wurtzite AlN (space group P63mc), Mn on Al's site, charge +2, spin 1, about C3v symmetry, nucleus: N with 1 Mn at 1.80 Å and 3 Al at 1.98 to 2.00 Å, 1.8 Å from the atom with the most spin, mean of 3 alike; r2SCAN on HSE06 geometries (remark: in a test radical the isotropic part was over 25% off the all-electron value); isotropic hyperfine parameter A_iso of ¹⁴N -1.58 MHz; axial part b of the ¹⁴N hyperfine interaction (A∥ = a_iso + 2b) -1.91 MHz
gallium nitride GaN, Mg(Ga)–Cd(Ga) pair, charge -1, spin 1/2, about Cs symmetry, nucleus: N with 2 Ga at 1.91 Å, 1 Mg at 2.05 Å and 1 Cd at 2.25 Å, with the most spin; HSE06; isotropic hyperfine parameter A_iso of ¹⁴N 19.6 MHz; axial part b of the ¹⁴N hyperfine interaction (A∥ = a_iso + 2b) 30.8 MHz; ¹⁴N quadrupole coupling constant e²qQ/h 4.95 MHz; asymmetry parameter of the electric-field-gradient (EFG) tensor 0.47; N↑ − N↓ in the atom's Voronoi cell 0.654 electrons; atomic s spin population ρs (PAW sphere) 0.015 electrons